DFT results

Ir1 La3 Pt1 (C2/m) by r2SCAN -> calculated band-gap energy 0.00 eV
Br2 Cs1 K2 O1 Rb1 (I4mm) by HSE06 -> calculated band-gap energy 2.31 eV
Ni1 P1 S1 (Pbcn) by HSE06 -> calculated band-gap energy 1.94 eV
Ba2 P1 Pd4 Sb3 (P-4m2) by HSE06 -> calculated band-gap energy 0.00 eV